Calculated properties

| formula | system | method | remark | A_iso(¹H) [MHz] | ¹H hyperfine coupling tensor principal component (smallest in magnitude) [MHz] | ¹H hyperfine coupling tensor principal component (intermediate in magnitude) [MHz] | ¹H hyperfine coupling tensor principal component (largest in magnitude) [MHz] |
|---|---|---|---|---|---|---|---|
| amorphous InGaZnO4 of low density (5.53 g/cm³) | H atom (neighbours Zn at 1.79 Å (which has 4 O), In at 2.43 Å (5 O); nearest O at 2.14 and 2.25 Å) with the most spin in its sphere at interstitial H (charge 0; as H on metal; nearest metals Zn at 1.8 Å, In at 2.4 Å, Zn at 2.5 Å, In at 2.9 Å and Ga at 3.2 Å) | DFT-r2SCAN | a learned potential made the glass; this form is never the stable one in HSE06 | 1009 | 1004 | 1010 | 1013 |